Calculated properties

crystal, system, functional, remark, result
"near-interface Ge dangling bond (three O neighbours) with an extra Br, GeO2 on Ge(001)", 3.6 angstroms inside the GeO2 (amorphous) from interface 2, hybrid DFT (HSE06), one site in one model; shallow levels aren't counted; a lower structure may be missing, q for all EF within the Ge band gap 0.00 e
a-La2Si2O7, "one Ne atom, lowest-energy interstitial site of one cell, centre 2.55 Å from the nearest pristine host atom, shortest contact with the host Ne···O 2.59 Å", r2SCAN+rVV10, not checked against measurements; a learned potential made the glass, "incorporation energy E_inc (free-gas reference, negative means bound) 0.01 eV; zero-point energy (ZPE) contribution to the energy of solution 0.03 eV"
bare (10-10) facet of hexagonal wurtzite ZnO, "O atom (bonded to Mo, and to Zn of the surface) of intact adsorbed MoO2Cl2, surface coverage 0.75 nm⁻²", HSE06 ΔSCF on r2SCAN+rVV10 geometries, "not checked against measurements; partly dissociated, with a bond stretched by over 18%; at best metastable, as a reacted form is lower; less sure, as electrons probably drifted into a level that the hole pulls down", chemical shift ΔEb of the oxygen 1s binding energy relative to oxygen bonded to molybdenum in MoO2Cl2 vapour -1.96 eV
adsorbed AlH2F on Al/Ru-terminated RuAl(110), -, rev-vdW-DF2, -, nearest-neighbour Al_ads–Ru_surf distance 2.43 Å; shortest Al_ads–Al_surf distance 2.90 Å; nearest-neighbour H_ads–Ru_surf distance 1.67 Å; d_Al–F of the adsorbed species 1.66 Å; maximum Al-H bond length within the adsorbate 2.00 Å